Calculated properties

Q: What does RPA@PBEsol give for TiPd (space group P4/nmm) (remark: doubtful: it includes the strain energy of another functional's geometry)?
A: The formation energy per atom is -0.5 eV/atom.

Task: estimate the r2SCAN result for RuNi5Si6 (space group Pmm2).
Answer: formation energy per atom -0.4 eV/atom

Task: estimate the SevenNet-l3i5 (machine-learned potential) result for BaZn₂O₃ (space group Immm).
Answer: formation energy per atom -1.8 eV/atom

Q: What does MS-PBEl give for Mg₂Zn₂SSe₃ (space group R3m) (remark: doubtful: it includes the strain energy of another functional's geometry)?
A: The formation energy per atom is -1.0 eV/atom.

Task: estimate the LDA result for Au₃Sn (space group Fm3̄m).
Answer: formation energy per atom -0.1 eV/atom

Q: What does RPA@r2SCAN give for Ga₂B₂N₃As (space group Imm2)?
A: The formation energy per atom is 0.0 eV/atom.

Task: estimate the SevenNet-0 (machine-learned potential) result for PtNi7Ge4 (space group P-3m1).
Answer: formation energy per atom -0.3 eV/atom

Task: estimate the r2SCAN result for Rb₂CaSn₂Se₄ (space group C2/m).
Answer: formation energy per atom -1.2 eV/atom

Task: estimate the PBEsol result for SnSi₃O₈ (space group C2).
Answer: formation energy per atom -2.5 eV/atom

Q: What does PBEsol give for LuSbO₄ (space group I4₁/a)?
A: The formation energy per atom is -2.4 eV/atom.

Q: What does PBEsol give for Cd4ZnSe3STe (space group C2) (C2 order with 40% unlike pairs) (remark: doubtful: it relaxed to a cell whose proportions differ from the given one's by over 8%)?
A: The formation energy per atom is -0.5 eV/atom.

Task: estimate the r2SCAN result for Mn3Si (space group P63/mmc) (remark: not the ground state; doubtful).
Answer: formation energy per atom -0.2 eV/atom
In experiments on Mn3Si (Fm-3m), the formation enthalpy is -114 kJ/mol (298 K).